DFT results

- one NH3 molecule on free-standing monolayer h-BN with a ten-atom hole (two fused rings) whose 8 rim atoms each carry one H, the relaxed defect's two sides differ, and one is called the upper: rev-vdW-DF2 on r2SCAN+rVV10 geometries (remark: r2SCAN+rVV10 missed its lab check on the few such cases measured; a lower path may be missing; partly strain, at r2SCAN+rVV10's lattice constant) barrier to pass through the sheet from its physisorption well on the upper side 0.254 eV